Calculated properties

According to PBE0-D3(BJ)//ωB97X-D3(BJ), gaseous IrH(NH2)Cl3 (remark: a ground state's spin is unsure; strong spin-orbit coupling is left out) has a singlet–triplet gap (E_T − E_S) of -14.3 kJ mol⁻¹.

At the ωB97M-V//ωB97X-D3(BJ) level, gaseous WBr6 (name: tungsten hexabromide) shows a W 5d contribution to the orbital occupied by the extra electron at the optimized anion geometry of 62 %, a Br 4p contribution to the orbital occupied by the extra electron at the optimized anion geometry of 36 % and a root-mean-square (RMS) radius of the orbital occupied by the extra electron in the geometry-optimized anion of 1.9 Å.

At the B3LYP-D4/C-PCM level, the aqueous cleavage of the Si-N bond of SiF3-NHSiH3 (a cluster model of silicon nitride) by acetic acid (3 further explicit waters, etchant at 1 mol/L, associative path) (remark: this method missed its lab check; ωB97M-V's Si-N barriers are far below those from measured etch rates) shows an increase in Gibbs energy at 25 °C across the pair of points setting the barrier in ωB97M-V of 47.3 kJ mol⁻¹.

According to transition-state theory on rev-vdW-DF2//r²SCAN+rVV10 (no better than guessing on published processes), the initial uptake of methoxo(methyl)bis(methylcyclopentadienyl)hafnium after the inhibitor 3-hexyne (100 Pa; a layer with a one-molecule gap in each cell wherever it stays) on bare Cu(111) vs. a-SiO2 (4.1 OH/nm²) (precursor at 10 Pa) (remark: this method missed its lab check on sticking probabilities; first steps on ideal surfaces, not a film's selectivity; one patch of a glass that a learned potential made; the limits are for a further step that takes 1 s or no time; the reference surface relaxed to a lower form; the slab has a lower form; this approach missed its lab check on selectivity) has a minimum log10 ratio of the uptake rate on Cu(111) to that on SiO2 at 150 °C of -11.7, a minimum log10 ratio of the uptake rate on Cu(111) to that on SiO2 at 350 °C of -8.3, an orders of magnitude by which uptake on Cu(111) is faster than on SiO2 at 150 °C, upper limit of -3.4 and an orders of magnitude by which uptake on Cu(111) is faster than on SiO2 at 350 °C, upper limit of -2.7.

At the HSE06+rVV10 on r²SCAN+rVV10 geometries level, one Pd atom on free-standing pristine monolayer 1T-HfS2 (remark: the same calculation in r2SCAN+rVV10 missed its lab check; may not be converged) shows a transition-state energy relative to the isolated atom, for passage through the sheet of -0.29 eV.

At the HISS level, Rh(Zr) in monoclinic ZrO2 in P21/c (net spin 0 μB at charge -1 and 1 μB at charge -2) (remark: one charge is never the lowest (negative U); the host also self-traps holes; such values missed their lab check) shows a luminescence band width at 0 K for capture of a hole by the defect with charge -2 of 0.61 eV.

At the HSE level, O at an interstitial site in amorphous In-Ga-Zn oxide (In:Ga:Zn = 5:1:6 at. ratio) (at a site where it rests at charge 0 as a peroxide ion, with O bonded to Ga at 1.88 Å, Zn at 1.98 Å, and O bonded to Zn at 1.98 Å, Zn at 2.01 Å) (remark: a learned potential made the glass; not checked against measurements, and a related check on crystals missed; a single hole may be bound too weakly; one site in one model; includes a lasting rearrangement of the glass) shows a (0/−) CTL below the CBM of 0.19 eV, a (−/2−) CTL below the CBM of 1.12 eV, a (0/−) CTL above the VBM of 1.89 eV and a (−/2−) CTL above the VBM of 0.96 eV.

At the r²SCAN+rVV10 level, rutile TiO2 with 1 Al for Ti and 1 interstitial H in 8 formula units (lowest arrangement found, (101) film clamped to the lattice of SnO2, space group P1, the ideal rutile cell's axes) (remark: not checked against measurements; for one orientation of the dopants; the cell is polar, so this may be a frozen ferroelectric's response; undoped rutile TiO2 comes out much too soft; includes local shifts around the defects) shows a P_ion (formal charges) of 21.8 μC/cm².

At the transition-state theory with Eckart tunneling on ωB97M-V//ωB97X-D3(BJ) level, the gas-phase reaction MoOCl4 + C6H5OH → Mo(OC6H5)(OH)Cl4 (second reactant: a molecular model of a phenolic hydroxyl; surface modeled: an oxidised carbon mask, or a resist) (remark: not checked against measurements) shows a decadic logarithm of the fraction of reactive collisions in the infinite-pressure limit at 100 °C of -21.4, a decadic logarithm of the fraction of reactive collisions in the infinite-pressure limit at 200 °C of -18.3, a decadic logarithm of the fraction of reactive collisions in the infinite-pressure limit at 300 °C of -16.2 and a decadic logarithm of the fraction of reactive collisions in the infinite-pressure limit at 400 °C of -14.8.

According to transition-state theory on r²SCAN+rVV10, the reaction HfCp(NMe2)3 → Hf(C5H5)(NMe2)2* + NMe2* (HfCp(NMe2)3 = (cyclopentadienyl)tris(dimethylamido)hafnium) at a full inhibitor layer of ethanol (bound by EtOH → C2H5O* + ½ H2; 5.7 per nm²) on clean Ru(0001) surface (1.57 nm² cell, gas at 10 Pa) (remark: not checked against measurements; a product has no bond to the surface, and might desorb; an unconfirmed saddle; includes a rearrangement of the surface; the inhibitors move aside, over an unknown barrier; with estimated vibrations) has a log10(net TOF / s⁻¹) at 150 °C, without competing reactions of -20.9, a log10(net TOF / s⁻¹) at 250 °C, without competing reactions of -18.3 and a log10(net TOF / s⁻¹) at 350 °C, without competing reactions of -16.4.

At the RPA+rSE@PBEsol//r²SCAN+rVV10 level, EtSH adsorbed on hydroxylated monoclinic HfO2(-111), with 2.3 terminal OH, 2.3 bridging OH and 2.3 H2O per nm² (coverage 0.76 per nm², intact) (remark: not checked against measurements) shows an adsorption energy E_ads (negative = exothermic) of -0.96 eV.

At the ωB97X-D3(BJ) level, the abstraction reaction SiCl(CH3)3 + H → Si(CH3)3 + HCl in the gas phase shows a change in entropy from reactants to products at 298 K and 1 bar of 47.1 J/(mol K) and a ZPE correction to ΔH_rxn of 10.4 kJ mol⁻¹.

According to r²SCAN+rVV10, the reaction Hf-O + NH3 → Hf-NH2 + H-O of one molecule with one Hf-O bond in HfSiO4 in non-crystalline form (at one 1.93 Å bond picked for a low transition state, with the attacked Hf bonded to 6 O, and the leaving O to 2 Hf at an angle of 144° to the bond, in the product) (remark: a learned potential made the glass; other bonds change too; the attacked bond doesn't fully break) has a leaving-group distance d(Hf–O_lg) at the attacked Hf of 2.12 Å, a distance from the molecule-derived N to the attacked Hf site of 2.20 Å, an interatomic distance between the reacting molecule's N and the migrating H of 3.05 Å and an interatomic distance between the departing O and the migrating H of 0.97 Å.

At the r²SCAN level, an O atom (bonded to 2 In and 1 Zn; 3.39 Å from the defect) at an O vacancy holding one H (charge -1; as H on metal; the missing O was bonded to 3 In; nearest metals In at 1.9 Å, In at 2.0 Å, In at 2.2 Å, Zn at 3.0 Å and In at 3.1 Å) in am-InGaZnO4 (remark: not checked against measurements; a learned potential made the glass; it may ionize in a larger cell; metals trap two of the electrons, and in HSE06 such forms are almost never as stable as charge +1; without the cell's charged background, about 0.2 eV higher per unit of positive charge; with the core hole its sign may differ) shows an initial-state ΔBE(O 1s) vs. the O mean in the defect-free film of -0.64 eV and an initial-state O 1s core-level binding energy shift relative to the same atom in the defect-free structure of -0.14 eV.

According to r²SCAN+rVV10, wurtzite Al0.67Sc0.33N containing 8.33 at.% gallium relative to total cations ((0001) film at +1% biaxial strain, one quasi-random Al28Sc16Ga4N48 cell, uniform polarization reversal through the layered hexagonal structure) has a switched charge density along c divided by two (P_s) of 104.4 μC/cm², a mean anion displacement between the two polarization states, relative to the cations of 0.994 Å and an effective anion charge averaged over the switching path of -3.06 e.

According to rev-vdW-DF2, Ir(CH3C(O)CC(CH3)O)(acac)2 adsorbed on Ir(111) precovered with 23.6 B per nm² (1.61 nm² cell, acac: acetylacetonate) (remark: the surface itself rearranges; the layer rearranges into a higher form than its reference, and a lower one may exist; the search may have missed a lower arrangement of the layer) has a net charge of the adsorbed species by Bader analysis of -3.11 e, an adsorption-induced work function change of -1.33 eV and a harmonic ν_max of the adsorbate of 3090 cm-1.

At the ωB97M-V/SMD//B3LYP-D4 with 12 explicit outer waters plus a DLPNO-CCSD(T) correction found without them level, the reaction [Sc(H2O)7]³⁺ + C3H2O4²⁻ ⇌ [Sc(C3H2O4)(H2O)4]⁺ + 3 H2O in aqueous solution (ligand, in any protonation state: malonate) (remark: the same calculation in ωB97M-V/SMD missed its lab check; the method's mean absolute error on like measurements is 2.3 log units) shows a log10 of the stability constant at 25 °C of 14.3.

According to r²SCAN on r²SCAN+rVV10 geometries, a surface F atom (bonded to 2 Al; 1.3 Å below the surface's top heavy atom; one of 2 alike) of amorphous Al2O3 with 7.2 F per nm² (remark: one small patch, and a learned potential made the glass; the surface is metastable, as it has a lower form) has an atoms-in-molecules (AIM) charge on F in the ground state of -0.87 e, a final-state Bader charge of F, including the core-hole charge of -0.04 e and a spread of the F 1s initial-state shifts across like atoms (highest minus lowest) of 0.58 eV.

At the vdW-DF2 level, Hf(NMe2)4 adsorbed on bare θ-TaN(0001), ending in Ta (coverage 1.12 per nm², intact) (remark: the surface is metastable, as it has a lower form; at best metastable, as a reacted form is lower in r2SCAN+rVV10) shows a length of the shortest adsorbate-to-surface N-Ta bond of 2.44 Å.

At the LAK on r²SCAN geometries level, an In atom (neighbours O at 2.05, 2.09 and 2.14 Å; nearest metal Zn at 3.14 Å; 1.86 Å from the defect) with the most spin in its sphere at an O vacancy holding one H (charge 0; as H on metal; the missing O was bonded to 1 In and 2 Ga; nearest metals In at 1.9 Å, Zn at 2.0 Å, In at 2.4 Å, In at 2.5 Å and Ga at 3.4 Å) in amorphous phase of In-Ga-Zn-O with 4:1:1 cation stoichiometry (remark: not checked against measurements; a learned potential made the glass; the structure isn't a minimum in HSE06; the isotropic part lacks core polarization; this form is never the stable one in HSE06) shows an isotropic ¹¹⁵In HFCC of 3576 MHz, a ¹¹⁵In A-tensor principal value (smallest by absolute value) of 3473 MHz, a ¹¹⁵In A-tensor principal value (middle by absolute value) of 3480 MHz and a principal ¹¹⁵In hyperfine coupling constant of greatest magnitude of 3775 MHz.

According to PBEsol + Boltzmann transport with a constant mean free path, Y2MgGe2 in P4/mbm (r2SCAN structure) (remark: the same calculation in r2SCAN missed its lab check) has an ordinary Hall coefficient R_0 at 295 K in a weak field parallel to a (negative for electron-like carriers) of -1.82 ×10⁻¹⁰ m³/C, an ordinary part of the weak-field Hall coefficient at 295 K for H//c (R_H < 0 if electron-like) of 17.3 ×10⁻¹⁰ m³/C and an orientationally averaged weak-field ordinary Hall coefficient at 295 K of 4.54 ×10⁻¹⁰ m³/C.

At the HSE level, Cu on Si's site in diamond cubic Si in Fd-3m (charge +1, spin 1, about C3v symmetry, nucleus: Si with 4 Si at 2.35 to 2.36 Å, 5.94 Å from the atom with the most spin, mean of 6 alike) (remark: the ground state is unsure; the isotropic part lacks core polarization) shows a ²⁹Si Fermi contact term of -6.39 MHz and a silicon-29 dipolar hyperfine coupling constant (A∥ − A_iso)/2 of -2.32 MHz.

At the PBEsol ΔSCF on HSE06 geometries level, an Al atom (bonded to 5 O at 1.86 to 1.94 Å and 1 As at 2.79 Å; 1.8 Å into the amorphous Al2O3 from the interface) in a stack of Al2O3/As-terminated GaAs(001) (remark: atoms' shifts narrowly missed their lab check; one small model of the interface; the frozen core made Al's shifts 12% off in test molecules) shows an E_B − ⟨E_B⟩ for Al 2p (average taken inside the amorphous Al2O3) of -0.77 eV, a ΔE_B(Al 2p, initial state) relative to the amorphous Al2O3 interior mean of -0.23 eV and a final-state contribution to the Al 2p core-level shift relative to the mean line inside the amorphous Al2O3 of -0.54 eV.

At the LDA level, wurtzite BeO with Zn on 33.3% of the cation sites (stress-free, one quasi-random Be32Zn16O48 cell) (remark: not checked against measurements) shows a κ_⊥ (static, perpendicular to c, fixed strain) of 7.92, an ε_∥(0) for E ∥ c at fixed strain of 8.68, an electronic dielectric constant in the basal plane of 3.54 and an out-of-plane optical dielectric constant (parallel to c) of 3.63.

According to r²SCAN+rVV10, the reaction Si-O + H2 → Si-H + H-O of one molecule with one Si-O bond in phosphorus-doped oxide (PSG) with 1 P per 8 Si (Si32P4O74 cell) (at one 1.62 Å bond picked as typical, with the attacked Si bonded to 4 O, and the leaving O to 2 Si at an angle of 137° to the bond, before the molecule comes) (remark: the glass is a bond-switching model) has a partial charge of the attacked silicon from Bader analysis of 3.26 e and a leaving O Bader charge of -1.63 e.

At the r²SCAN level, layered hexagonal (held flat) AlN with Gd on 8.33% of the cation sites (clamped to the wurtzite phase's (0001) plane at +1% biaxial strain, one quasi-random Al44Gd4N48 cell) (remark: not checked against measurements) shows an energy relative to the wurtzite film of 359.4 meV per formula unit.

At the LC-ωPBE-D3(BJ)/SMD//B3LYP-D4 level, F⁻-assisted hydrolysis of the Si–O bond in Si(OSiH3)(OH)2-OSiH3 (SiO2 cluster model) in aqueous solution (3 further explicit waters, etchant at 1 mol/L, associative path) (remark: this method missed its lab check) shows a Gibbs free energy of the third intermediate (adduct) relative to the separated reactants at 25 °C of 71.2 kJ mol⁻¹, a Gibbs free energy change at 25 °C on going from the separated reactants to transition state 4 (breaking of the Si-O bond) of 76.5 kJ mol⁻¹ and a free energy of the product complex with respect to the isolated reactants at 25 °C of 23.3 kJ mol⁻¹.

At the HSE level, As(i) in BN in F-43m (charge +3) shows a d(As–N) for the 3 closest N atoms of 1.77 Å, a force constant k of the As–N stretch (3 nearest N atoms) of 24.4 eV/Å², an interatomic distance r(As–N) to the 4th closest N atom of 1.85 Å, a bond-stretching force constant k between As and its 4th closest N atom of 12.5 eV/Å², a minimum arsenic–boron separation r_min of 1.98 Å and a spring constant for stretching between arsenic and the closest boron atom of 13.0 eV/Å².

At the r²SCAN+rVV10//rev-vdW-DF2 level, the reaction Rh(cyclo[CCHCHCHCH])(CO)2* → Rh(CO)2* + cyclo[CCHCHCHCH]* on Rh(111) (remark: the same calculation in rev-vdW-DF2 missed its lab check; a ligand is bound by another atom than usual; the saddle has no imaginary mode on a rigid slab; the slab's lower magnetic state isn't used) shows an activation energy from the adsorbed reactant of 0.78 eV.

At the r²SCAN+rVV10 level, the reaction thiophene → C4H3S* + H* (by C-H scission) on clean W(110) surface (1.13 nm² cell) (remark: not checked against measurements) shows an E(adsorbed products) − E(separated reactants) of -3.32 eV.

At the rev-vdW-DF2//r²SCAN+rVV10 level, the reaction H(g) → H(surface) on initially clean RuAl(110) after adsorption of 4.0 H atoms per nm² (1.00 nm² cell) (remark: r2SCAN+rVV10 missed its lab check; r2SCAN+rVV10's magnetism here may be an artefact) shows a ΔE_r averaged over coverage from 0 to this value of -3.11 eV.

According to ωB97M(2) with measured sublimation enthalpies and rev-vdW-DF2's formation energy of the solid, the reaction Ni(iPr-amd)2(g) + 3/2 SiH3Cl(g) → NiSi(s) + 2 CH3CH(CH3)NC(CH3)NC(CH3)CH3(g) + 1/2 SiHCl3(g) + 3 H2(g) (iPr-amd: N,N'-diisopropylacetamidinate) (remark: the same calculation in ωB97M-V missed its lab check) has an enthalpy of reaction at 298 K of -0.38 eV.